crystal; case; functional; r(O-P) [Å]; bond length between adsorbate O and surface Cu [Å]; Δz above the uppermost heavy atom of the adsorbate-free surface [Å]
Cu(111) (clean surface); O atom (bonded to P, and to Cu of the surface) of intact adsorbed BuPO3H2, at a coverage of 0.67/nm²; r2SCAN+rVV10; 1.49; 2.02; 2.1